Simulation summary

## gas-phase reaction SnMe3(NHMe) → SnMe3 + NHMe
a collision-limit estimate on PBE0-D3(BJ) results
remark: not checked against measurements
upper-bound log10 k(p→∞) at 200 °C, with k in s⁻¹: -11.9
upper-bound log10 k(p→∞) at 300 °C, with k in s⁻¹: -6.6
upper-bound log10 k(p→∞) at 400 °C, with k in s⁻¹: -2.9

## gas-phase reaction IrBr → Ir + Br
a collision-limit estimate on PBE0-D3(BJ) results
remark: not checked against measurements; spin-orbit coupling is treated only roughly
upper-bound log10 k(p→∞) at 200 °C, with k in s⁻¹: -17.7
upper-bound log10 k(p→∞) at 300 °C, with k in s⁻¹: -12.0
upper-bound log10 k(p→∞) at 400 °C, with k in s⁻¹: -8.0

## gas-phase reaction AlH2(NEt2) → AlH(NEt2) + H
a collision-limit estimate on CCSD(T)//PBE0-D3(BJ) results
remark: not checked against measurements
upper-bound log10 k(p→∞) at 200 °C, with k in s⁻¹: -22.8
upper-bound log10 k(p→∞) at 300 °C, with k in s⁻¹: -15.8
upper-bound log10 k(p→∞) at 400 °C, with k in s⁻¹: -11.0

## gas-phase reaction SnPh4 → SnPh3 + Ph
a collision-limit estimate on ωB97M(2)//PBE0-D3(BJ) results
remark: not checked against measurements
upper-bound log10 k(p→∞) at 200 °C, with k in s⁻¹: -17.8
upper-bound log10 k(p→∞) at 300 °C, with k in s⁻¹: -11.1
upper-bound log10 k(p→∞) at 400 °C, with k in s⁻¹: -6.5

## the gas-phase reaction [ZnMe(NMe2)]2 → 2 ZnMe(NMe2)
a collision-limit estimate on PBE0-D3(BJ) results
remark: not checked against measurements
upper-bound log10 k(p→∞) at 200 °C, with k in s⁻¹: 5.1
upper-bound log10 k(p→∞) at 300 °C, with k in s⁻¹: 7.4
upper-bound log10 k(p→∞) at 400 °C, with k in s⁻¹: 9.1

## the gas-phase reaction AlMe3(CO) → AlMe3 + CO
a collision-limit estimate on r²SCAN-D4//PBE0-D3(BJ) results
remark: not checked against measurements
upper-bound log10 k(p→∞) at 200 °C, with k in s⁻¹: 12.9

## gas-phase reaction HfBr4 → HfBr3 + Br
a collision-limit estimate on PBE0-D3(BJ) results
remark: not checked against measurements
upper-bound log10 k(p→∞) at 200 °C, with k in s⁻¹: -30.1
upper-bound log10 k(p→∞) at 300 °C, with k in s⁻¹: -21.8
upper-bound log10 k(p→∞) at 400 °C, with k in s⁻¹: -15.9

## gas-phase reaction Si(CH2SiMe3)(NMe2)3 → Si(NMe2)3 + CH2SiMe3
a collision-limit estimate on PBE0-D3(BJ) results
remark: not checked against measurements
upper-bound log10 k(p→∞) at 200 °C, with k in s⁻¹: -19.0
upper-bound log10 k(p→∞) at 300 °C, with k in s⁻¹: -11.8
upper-bound log10 k(p→∞) at 400 °C, with k in s⁻¹: -6.8

## gas-phase reaction SiCl3(NEtMe) → SiCl2(NEtMe) + Cl
a collision-limit estimate on r²SCAN-D4//PBE0-D3(BJ) results
remark: not checked against measurements
upper-bound log10 k(p→∞) at 200 °C, with k in s⁻¹: -31.9
upper-bound log10 k(p→∞) at 300 °C, with k in s⁻¹: -23.3
upper-bound log10 k(p→∞) at 400 °C, with k in s⁻¹: -17.3

## gas-phase reaction Ga(iPrCp)3 → Ga(iPrCp)2 + iPrCp
a collision-limit estimate on r²SCAN-D4//PBE0-D3(BJ) results
remark: not checked against measurements; a species has a lower, rearranged form
upper-bound log10 k(p→∞) at 200 °C, with k in s⁻¹: -3.9
upper-bound log10 k(p→∞) at 300 °C, with k in s⁻¹: 0.8
upper-bound log10 k(p→∞) at 400 °C, with k in s⁻¹: 4.0

## the gas-phase reaction PBr → P + Br
a collision-limit estimate on r²SCAN-D4//PBE0-D3(BJ) results
remark: not checked against measurements
upper-bound log10 k(p→∞) at 200 °C, with k in s⁻¹: -17.0
upper-bound log10 k(p→∞) at 300 °C, with k in s⁻¹: -11.5
upper-bound log10 k(p→∞) at 400 °C, with k in s⁻¹: -7.6

## gas-phase reaction PtMe2(cod) → PtMe2 + cod, cod: 1,5-cyclooctadiene
a collision-limit estimate on r²SCAN-D4//PBE0-D3(BJ) results
remark: not checked against measurements
upper-bound log10 k(p→∞) at 200 °C, with k in s⁻¹: -6.0
upper-bound log10 k(p→∞) at 300 °C, with k in s⁻¹: -1.4
upper-bound log10 k(p→∞) at 400 °C, with k in s⁻¹: 1.7

## gas-phase reaction ZrF3(OH) → ZrF3 + OH
a collision-limit estimate on PBE0-D3(BJ) results
remark: not checked against measurements
upper-bound log10 k(p→∞) at 200 °C, with k in s⁻¹: -40.5
upper-bound log10 k(p→∞) at 300 °C, with k in s⁻¹: -30.5
upper-bound log10 k(p→∞) at 400 °C, with k in s⁻¹: -23.4

## gas-phase reaction GaMe2(NH2) → GaMe(NH2) + Me
a collision-limit estimate on ωB97M-V//PBE0-D3(BJ) results
remark: not checked against measurements
upper-bound log10 k(p→∞) at 200 °C, with k in s⁻¹: -17.1
upper-bound log10 k(p→∞) at 300 °C, with k in s⁻¹: -10.9
upper-bound log10 k(p→∞) at 400 °C, with k in s⁻¹: -6.6

## gas-phase reaction SnMe3I → SnMe3 + I
a collision-limit estimate on r²SCAN-D4//PBE0-D3(BJ) results
remark: not checked against measurements
upper-bound log10 k(p→∞) at 200 °C, with k in s⁻¹: -15.2
upper-bound log10 k(p→∞) at 300 °C, with k in s⁻¹: -9.6
upper-bound log10 k(p→∞) at 400 °C, with k in s⁻¹: -5.8

## gas-phase reaction RhCp(CO)(PMe3) → RhCp(CO) + PMe3
a collision-limit estimate on CCSD(T)//PBE0-D3(BJ) results
remark: not checked against measurements; a ground state's spin is unsure
upper-bound log10 k(p→∞) at 200 °C, with k in s⁻¹: -9.6
upper-bound log10 k(p→∞) at 300 °C, with k in s⁻¹: -4.6
upper-bound log10 k(p→∞) at 400 °C, with k in s⁻¹: -1.1